The reaction Si-O + NH3 → Si-NH2 + H-O of one molecule with one Si-O bond in amorphous SiO2 of low density (at one 1.63 Å bond picked as typical, with the attacked Si bonded to 4 O, and the leaving O to 2 Si at an angle of 136° to the bond, at the transition state) was studied in r2SCAN+rVV10 (remark: the glass is a bond-switching model), where its imaginary vibrational frequency with the remaining glass atoms frozen equals 236 cm^-1, its Si–O distance (attacked atom to leaving atom) equals 2.58 angstrom, its distance between the attacked Si and the N of the molecule equals 1.83 angstrom, its N–H distance (N from the molecule, H the transferred atom) equals 1.08 angstrom and its leaving O–transferred H separation equals 1.54 angstrom.
Substitutional selenium neighboring interstitial hydrogen in c-Si (charge 0, spin 1/2, about C3v symmetry, nucleus: Se with 3 Si at 2.45 Å, part of the defect, 2.45 Å from the atom with the most spin) was studied in HSE06 (remark: the cell is far too small for this state), where its local spin population from Voronoi analysis equals 0.043 electrons, its integrated s spin density inside the atomic PAW sphere equals 0.026 electrons, its local p-channel spin population (PAW-sphere projection) equals -0.001 electrons and its integrated d spin density inside the atomic PAW sphere equals 0.003 electrons.
Within HSE06, Ge on C's site next to a vacancy of C in C [Fd-3m] (charge +1, spin 1/2, about C2h symmetry, nucleus: C with 4 C at 1.53 to 1.55 Å, 2.44 Å from the atom with the most spin, mean of 4 alike) is found to have a smallest-magnitude principal value of the ¹³C hyperfine tensor of 6.07 MHz, a middle principal component of the carbon-13 HFC tensor (ordered by magnitude) of 6.11 MHz, an A(¹³C) principal value (largest in magnitude) of 14.0 MHz and a core polarisation term of the ¹³C isotropic HFCC of -2.58 MHz.
The etch step (*N)2(*NH)Si(OCH3) + HF(g) → (*N)2(*NH)SiF + CH3OH(g) (HF replacing OCH3) on β-Si$_3$N$_4$(0001) slab capped with 6.0 NH$_2$/nm² and 6.0 NH/nm² (in-plane cell area of 1.50 nm²) was studied in transition-state theory on HSE06-D3(BJ)//r2SCAN+rVV10 with a ωB97M-V cluster correction (remark: r2SCAN+rVV10 missed its lab check on barriers), where its common logarithm of the rate coefficient in s⁻¹ for crossing the barrier from the adsorbed state at 25 °C equals -24.7, its common logarithm of the rate coefficient in s⁻¹ for crossing the barrier from the adsorbed state at 250 °C equals -9.0 and its common logarithm of the rate coefficient in s⁻¹ for crossing the barrier from the adsorbed state at 600 °C equals -0.7.
Li on Ga's site next to Sn on Ga's site in wurtzite GaN [P63mc] (charge -1, Cs symmetry, local vibrational mode: the 2nd highest of 9, mostly of atoms other than the defect's Li) was studied in PBEsol at r2SCAN's lattice (remark: may lie within the host's longitudinal optical band), where its harmonic vibrational frequency equals 734 cm^-1.
A surface Ta atom (bonded to 10 Ta, and to 3 C of the adsorbate; 0.2 Å above the adsorbate-free surface's top heavy atom) beside the adsorbed product of the step RuCp2 → Ru(C5H5)* + C5H5* on adsorbate-free Ta (110) facet (adsorbed at an areal density of 0.81/nm²) was studied in r2SCAN+rVV10 (remark: the product may have lower forms), where its minimum bond distance r$_{min}$(Ta–Ta) equals 2.81 angstrom, its length of the longest tantalum–tantalum bond equals 3.53 angstrom, its shortest Ta–C bond length to the adsorbate equals 2.22 angstrom and its longest Ta–C bond length to the adsorbate equals 2.46 angstrom.
Within CCSD(T)//ωB97X-D3(BJ), the gas-phase dissociative ionization e⁻ + SnMe3(NCO) → SnMe2(NCO)⁺ + CH3 + 2 e⁻ (remark: not checked against measurements) is found to have a thermodynamic energy threshold E$_{thr}$ at 0 K of 9.99 eV.
An O atom (bonded to 3 Ga; to 1 In and 3 Ga without the defect; 3.03 Å from the defect) at an O vacancy (charge 0; the missing O was bonded to 3 In and 1 Ga; nearest metals Ga at 1.6 Å, In at 1.8 Å, In at 2.6 Å, In at 2.7 Å and Ga at 3.2 Å) in amorphous indium gallium zinc oxide with an atomic ratio of In:Ga:Zn = 1:4:1 was studied in HSE06 on r2SCAN geometries (remark: such values missed their lab check; a learned potential made the glass), where its ¹⁷O quadrupolar coupling constant C_Q equals 3.52 MHz.
An O atom (neighbours Ga at 1.87 Å (which has 4 O), In at 2.09 Å (5 O), In at 2.16 Å (5 O)) in amorphous indium gallium zinc oxide with an atomic ratio of In:Ga:Zn = 3:1:1 (pristine, quenched model 6, 1 eV broadening, energies calibrated against the measured ZnO peak) was studied in r2SCAN with half a core hole (remark: such values missed their lab check; a learned potential made the glass), where its oxygen K-edge XAS onset (0.25 Mb cross-section threshold) equals 531.74 eV, its O K-edge XAS centroid (528–548 eV) equals 538.79 eV, its O K-edge XANES peak energy (peak 1 of 4) equals 533.7 eV, its absorption peak position E$_{peak}$ at the O K edge (peak 2 of 4) equals 536.2 eV, its O K-edge absorption peak energy (3rd of 4 peaks) equals 541.9 eV and its energy of the 4th of 4 peaks in the oxygen K-edge X-ray absorption spectrum equals 545.0 eV.
Within PW6B95-D3(BJ)//ωB97X-D3(BJ), the gas-phase silylation YCp3 + SiH4 → Y(SiH3)Cp2 + CpH (remark: not checked against measurements; the saddle lies below the separated products) is found to have a Δ‡H at 298 K (singlet PES, referenced to separated reactants) of 110.7 kJ mol⁻¹.
Within r2SCAN on HSE06 geometries, substitutional gallium neighboring substitutional nitrogen in diamond-cubic Ge (at the measured lattice, charge -1, spin 1/2, about C3v symmetry, nucleus: Ge with 1 N at 2.08 Å and 3 Ge at 2.50 Å, with the most spin, mean of 3 alike) (remark: the cell is far too small for this state; sensitive to the k-mesh; the isotropic part lacks core polarization) is found to have an a$_{iso}$(⁷³Ge) of -66.7 MHz and a ⁷³Ge axial hyperfine parameter b (defined by A∥ = a + 2b) of -2.07 MHz.
Within r2SCAN+rVV10//rev-vdW-DF2, CH$_3$OH(ads) on C$_6$H$_6$-precovered Mo(110) with a C$_6$H$_6$ areal density of 1.7 × 10^14 cm⁻² (A = 1.75 nm²) (remark: the same calculation in rev-vdW-DF2 missed its lab check on clean surfaces; the clean surface's cell may differ in width) is found to have a change in adsorption energy relative to the clean surface (positive = weaker binding) of 0.11 eV.
Within r2SCAN ΔSCF, Na on Cd's site next to interstitial H in zinc-blende CdTe [F-43m] (charge 0, atom: Te with 1 H at 1.66 Å and 3 Cd at 2.92 Å, 1.7 Å from the defect) (remark: such values missed their lab check, which had only other elements) is found to have a ΔBE(Te 3d) vs. defect-free bulk of 0.96 eV, an initial-state Te 3d binding-energy shift with respect to the pristine crystal of 0.62 eV and a ΔE$_B$(Te 3d) due to final-state effects (vs. the pristine host) of 0.34 eV.
Within r2SCAN with half a core hole, an O atom (neighbours Ga at 1.89 Å (which has 4 O), Ga at 1.93 Å (4 O), In at 2.17 Å (5 O), In at 2.56 Å (5 O); 1.69 Å from the defect) at an O vacancy (charge +2; the missing O was bonded to 3 In and 1 Ga; nearest metals In at 2.1 Å, Ga at 2.1 Å, In at 2.4 Å, In at 2.7 Å and Ga at 3.1 Å) in amorphous In-Ga oxide (In:Ga = 2:1) (1 eV broadening, energy scale calibrated to ZnO's measured peak) (remark: such values missed their lab check; a learned potential made the glass) is found to have an oxygen K-edge XAS onset (0.25 Mb cross-section threshold) of 532.45 eV, an O K-edge XAS centroid (528–548 eV) of 538.81 eV, an O K-edge XANES peak energy (peak 1 of 3) of 534.9 eV, an absorption peak position E$_{peak}$ at the O K edge (peak 2 of 3) of 536.7 eV and an O K-edge absorption peak energy (3rd of 3 peaks) of 546.0 eV.
the gas-phase GeH$_2$Cl$_2$ + AlH$_3$ ligand-exchange product complex before dissociation into GeH$_3$Cl and AlH$_2$Cl (2S+1 = 1) was studied in ωB97X-D3(BJ), where its d(Al–Cl) for the bond formed by the reaction equals 2.14 angstrom and its Mayer bond order for the aluminum–chlorine bond established in the course of the reaction equals 1.02.
Re migration by the vacancy mechanism in Nb4N3 [I4/mmm] (on Nb's site, paired with a vacancy of Nb) was studied in optB86b-vdW on r2SCAN geometries (remark: not checked against measurements), where its impurity–vacancy binding energy (positive if attractive) equals 0.16 eV.
perovskite BaZrO$_3$ with 1 Bi and 1 K for Ba per 8 formula units (stress-free Pm cell, most stable ordering found, pseudocubic frame with a ≤ b ≤ c, single-domain state at 0 K, strain held fixed) was studied in LDA (remark: the same calculation in r2SCAN+rVV10 missed its lab check; the cell is polar, so this may be a frozen ferroelectric's response), where its lowest eigenvalue of ε(0) equals 35.0, its intermediate principal static dielectric constant equals 41.8 and its maximum principal static relative permittivity equals 48.0.
the gas-phase reaction of RhCl(CO) with Cl₂ giving the oxidative-addition product RhCl₃(CO) was studied in ωB97M-V on a saddle from the learned potential OrbMol-v2 (remark: not checked against measurements; DFT didn't confirm this saddle), where its transition-state electronic energy relative to the separated reactants, triplet path equals 15.8 kJ mol⁻¹.
the SiHCl$_2$–H bond-breaking step SiH$_2$Cl$_2$* → SiHCl$_2$* + H* on Si-terminated NbSi$_2$(10-12) with 3.9 N(CH$_3$)$_2$ nm⁻² preadsorbed (A = 1.53 nm²) was studied in harmonic transition-state theory on r2SCAN+rVV10//rev-vdW-DF2 (remark: the same calculation in rev-vdW-DF2 missed its lab check on clean surfaces' barriers; an adsorbed state may be short-lived; it may split as it lands; the surface itself rearranges; the layer rearranges into a higher form than its reference, and a lower one may exist; getting through the layer probably has a higher barrier), where its 200 °C forward rate constant, log10(k/s⁻¹) equals 10.7, its 300 °C forward rate constant, log10(k/s⁻¹) equals 10.8 and its 400 °C forward rate constant, log10(k/s⁻¹) equals 10.9.
An In atom (bonded to 5 O; 3.22 Å from the defect) at interstitial H (charge -1; as a hydroxyl; nearest metals Zn at 2.6 Å, In at 2.6 Å, In at 2.7 Å, In at 2.8 Å and In at 2.8 Å) in amorphous indium-zinc oxide (5:1 In:Zn) was studied in LAK on r2SCAN geometries (remark: such values missed their lab check, which had only other elements; a learned potential made the glass; it may ionize in a larger cell; metals trap two of the electrons, and in HSE06 such forms are almost never as stable as charge +1; includes a lasting rearrangement of the glass; the sign means little, as η is near 1), where its ¹¹⁵In nuclear quadrupole coupling constant (C_Q) equals 124 MHz.
Within transition-state theory with Eckart tunneling on PW6B95-D3(BJ)//ωB97X-D3(BJ), the gas-phase proton-transfer reaction SiH$_2$IOCH$_3$ + CH$_3$OH → SiH$_2$(OCH$_3$)$_2$ + HI (remark: the same calculation in ωB97M-V missed its lab check on rates) is found to have a base-10 logarithm of the limiting high-pressure rate constant k$_∞$ in cm³ molecule⁻¹ s⁻¹ at 100 °C of -20.6, a base-10 logarithm of the limiting high-pressure rate constant k$_∞$ in cm³ molecule⁻¹ s⁻¹ at 200 °C of -19.4, a base-10 logarithm of the limiting high-pressure rate constant k$_∞$ in cm³ molecule⁻¹ s⁻¹ at 300 °C of -18.6 and a base-10 logarithm of the limiting high-pressure rate constant k$_∞$ in cm³ molecule⁻¹ s⁻¹ at 400 °C of -18.0.
Within r2SCAN+rVV10, the band of the bend of OH bonded to Al (2 modes per cell) at the reacting site after the step O-H* + HfCl4 → O-HfCl3* + HCl on AlN(10-10) surface with each top-layer Al capped by one OH and each top-layer N by one H (simulation cell of 0.9 nm²) (remark: the product may have lower forms) is found to have a lowest harmonic normal-mode frequency within the band of 678 cm^-1 and a highest harmonic frequency in the band of 699 cm^-1.
the reaction Ir(CH2CHCH2)(CO)3* → Ir(CH2CHCH)(CO)3* + H* on Ir(111) precovered with 3.1 CH2CHCH2 per nm² (1.61 nm² cell) was studied in r2SCAN+rVV10//rev-vdW-DF2 (remark: the same calculation in rev-vdW-DF2 missed its lab check on clean surfaces' barriers; the barrier may be far too high, as the path may not begin at the reactant's lowest pose; it binds differently on the clean surface), where its ΔE$_{TS}$ relative to the clean surface (gas-phase reference for both) equals 0.97 eV.
Within r2SCAN+rVV10, a top Al atom (originally bonded to 3 F and 3 O) carrying 2 CH3CN on fluorinated α-Al$_2$O$_3$(0001) with 10.2×10¹⁴ F/cm² (on a reconstructed surface, cell area 1.37 nm²) (remark: a state may be metastable; the surface has many rebuilt forms, and lower ones may exist) is found to have an atomic charge of Al from Bader analysis of 2.61 e, a summed ligand Bader charge of 0.07 e, an outward movement of the Al atom of 0.11 angstrom, a minimum bond length of the Al atom to the surface of 1.77 angstrom and a residual coordination number of the Al atom to the surface of 4.
The reaction H(surface) + HBr(g) → Br(surface) + H2(g) on Br-substituted H/4H-SiC(000-1) (one H atop each outermost C, 9.2 H per nm² replaced) (cell area 0.98 nm²) was studied in r2SCAN+rVV10 (remark: this method missed its lab check on metals; a rebuilt layer, which a real surface needn't reach; on the hexagonally stacked one of this polytype's two terraces), where its mean reaction energy between zero coverage and this coverage equals 1.32 eV and its average ΔE of reaction over the coverage range from 6.1 per nm² to the present coverage equals 2.34 eV.
The removal of one surface atom as RhCl3(g) on Cl-covered Rh(111) at a coverage of 16.1 Cl atoms/nm², starting from the clean surface (cell area 0.75 nm²) was studied in RPBE//r2SCAN+rVV10 (remark: not checked against measurements; a rebuilt layer, which a real surface needn't reach; an upper bound; r2SCAN+rVV10's magnetism here may be an artefact), where its energy of removal at the most favourable site found, using surface ligands where any are needed equals 1.34 eV.
zb-GaN:Ca,Nb with Ca on 16.7% and Nb on 8.33% of cation sites (zero external stress, random alloy modelled by one Ga$_{36}$Ca$_8$Nb$_4$N$_{48}$ SQS) was studied in r2SCAN+rVV10 (remark: not checked against measurements), where its energy referenced to the wurtzite polymorph equals 88.8 meV per formula unit.
Within PBEsol on r2SCAN geometries, Na on Mo's site in MoP [P-6m2] (remark: not checked against measurements) is found to have a solution energy of Na relative to bulk Na and bulk Mo of 2.83 eV.
AlEt3 adsorbed on aminated monoclinic HfO2(001), with 3.8 bridging NH2 and 3.8 bridging OH per nm² (0.95 intact molecules per nm²) was studied in HSE06-D3//r2SCAN+rVV10 (remark: not checked against measurements; counts from the monomer, though the vapour can be largely dimers; the surface is metastable, as it has a lower form), where its E$_{ad}$ (negative values indicate attraction to the surface) equals -1.96 eV.
gaseous Nb(O)Me2 (name: dimethyloxoniobium) was studied in G0W0@ωB97X-D3(BJ)//ωB97X-D3(BJ) (remark: not checked against measurements), where its binding energy of occupied level 7, counted from the highest, with levels of like energy grouped equals 14.0 eV, its binding energy of occupied level 8, counted from the highest, with levels of like energy grouped equals 14.3 eV, its binding energy of occupied level 9, counted from the highest, with levels of like energy grouped equals 21.8 eV and its binding energy of occupied level 10, counted from the highest, with levels of like energy grouped equals 26.7 eV.
Interstitial Ru in Al7BN8 [Cm] (an ordered alloy) was studied in r2SCAN, where its minimum Ru–N interatomic distance in charge state +4 equals 2.01 angstrom, its minimum Ru–N interatomic distance in charge state +3 equals 2.01 angstrom, its minimum Ru–N interatomic distance in charge state +2 equals 2.11 angstrom, its minimum Ru–B interatomic distance in charge state 0 equals 1.81 angstrom, its minimum Ru–B interatomic distance in charge state -1 equals 1.84 angstrom and its minimum Ru–B interatomic distance in charge state -2 equals 1.86 angstrom.
The reaction Zr(C2H5)* + F* + Zn(C2H5)2(g) → Zr(C2H5)2* + ZnF(C2H5)(g) at a top Zr atom (originally bonded to 6 F; already out on the surface, 6.4 Å from its lattice site) on fluorinated (-111) facet of m-ZrO$_2$ carrying 18.0 F per square nanometre (on a reconstructed surface, cell area 1.33 nm²) was studied in r2SCAN+rVV10 (remark: not checked against measurements; includes a rearrangement of the surface; the surface has many rebuilt forms, and lower ones may exist; the surface is metastable, as it has a lower form), where its ΔE$_{rxn}$ for the ligand-uptake step equals 1.38 eV.